{"formula": "pristine Cu(111)", "case": "surface Cu atom (bonded to H and 9 Cu, and to Si of the adsorbate; 0.1 Å above the adsorbate-free surface's top heavy atom) beside the adsorbed product of the step SiH3* → SiH2* + H* (earlier: SiH4 dissociates at its bond to H), coverage 1.14 × 10¹⁴ cm⁻²", "xc": "r2SCAN ΔSCF on r2SCAN+rVV10 geometries", "remark": "its lab check passed, but had no case like this; the product may have lower forms", "Cu 2p3/2 binding energy (referenced to the Fermi level, calibrated to one measured line) [eV]": 933.02, "Cu 2p3/2 BE shift from the substrate signal [eV]": 0.22, "initial-state contribution to the substrate-referenced copper 2p3/2 binding-energy shift [eV]": 0.27, "final-state component of the Cu 2p3/2 CLS (referenced to the substrate line) [eV]": -0.05}